Calculated properties

Crystal, Symmetry, Case, Method, Remark, ΔVm (> 0 if the migration barrier rises under compression) [Å³], "Strain derivative of the migration barrier for biaxial strain in the (001) plane (tensile positive), minimum over orientations [meV/%]", "dE_m/dε for in-plane biaxial strain, (001) plane (ε > 0 in tension, max. over orientations) [meV/%]", "(∂Em/∂ε)_min over orientations, uniaxial stress along [110], tension positive [meV/%]", "Upper limit over orientations of the slope of hopping barrier versus tensile strain, uniaxial loading along [110] [meV/%]"
diamond cubic Si, Fd3̄m, "migration of the W interstitial, path: the lowest for long-range travel, charge 0", hybrid DFT (HSE06), a change of spin could lower the barrier; the same calculation in r2SCAN missed its lab check, 16.1, -138, -95, -79, -9